First-principles data

GGA-PBE predicts that the (211) surface of PtPdBa$_{2}$ (Fm-3m) has a surface energy of 0.48 J/m².
r²SCAN+D4 predicts that the (103) surface of CuKrI (P4/nmm) has a surface energy of 0.09 J/m².
GGA-PBE gives the (111) surface of Ac$_{3}$Ba (Pm-3m) a surface energy of 0.52 J/m².
r²SCAN+rVV10 gives the (110) surface of half-Heusler RuZrSb a surface energy of 1.68 J/m².
r²SCAN gives the (331) surface of SnAuCa (F-43m) a surface energy of 0.81 J/m².
r²SCAN+rVV10 gives the (100) surface of CuY$_{4}$Se$_{3}$ (I4/mmm) a surface energy of 0.83 J/m².
r²SCAN gives the (331) surface of PtSrBaLi (F-43m) (remark: perhaps lowered by a distortion) a surface energy of 0.16 J/m².
r²SCAN gives the (001) surface of BaPt2Al2 (P4/nmm) a surface energy of 0.84 J/m².
r²SCAN gives the (10-11) surface of Ir$_{3}$RhBa$_{2}$ (R-3m) a surface energy of 0.61 J/m².
r²SCAN predicts that the (011) surface of AlTaO4 (P2/c) has a surface energy of 1.29 J/m².
r²SCAN+rVV10 gives the (221) surface of CaNiH3 (Pm-3m) (no spin) a surface energy of 1.31 J/m².
r²SCAN gives the (100) surface of IrCr (Pmma) (no spin) a surface energy of 2.67 J/m².
r²SCAN+rVV10 gives the (10-11) surface of CsLaSe2 (R-3m) a surface energy of 0.55 J/m².
r²SCAN+rVV10 predicts that the (101) surface of NiCuH (P4/mmm) (no spin) has a surface energy of 1.79 J/m².
r²SCAN+rVV10 predicts that the (001) surface of AgYBa$_{2}$Si$_{2}$ (P-4m2) has a surface energy of 0.41 J/m².
GGA-PBE predicts that the (111) surface of PtNb (Cmcm) has a surface energy of 1.85 J/m².
GGA-PBE gives the (001) surface of Ru$_{4}$LaRbAs$_{4}$ (P4/mmm) (another cut) a surface energy of 0.43 J/m².
r²SCAN gives the (010) surface of NiCuSr$_{2}$N$_{2}$ (Pmmm) (no spin) a surface energy of 1.10 J/m².
r²SCAN gives the (103) surface of LaNi2As2 (I4/mmm) (no spin) a surface energy of 0.68 J/m².
r²SCAN predicts that the (331) surface of AlTaOs$_{2}$ (Fm-3m) has a surface energy of 3.49 J/m².
GGA-PBE predicts that the (100) surface of Os$_{2}$Y (Fd-3m) has a surface energy of 2.20 J/m².
r²SCAN+rVV10 predicts that the (11-1) surface of YP$_{2}$ (P2$_{1}$/c) has a surface energy of 1.25 J/m².
r²SCAN gives the (031) surface of AuBaSi (Immm) a surface energy of 0.67 J/m².
r²SCAN+rVV10 gives the (001) surface of BaO$_{2}$H$_{2}$ (Pnma) a surface energy of 0.47 J/m².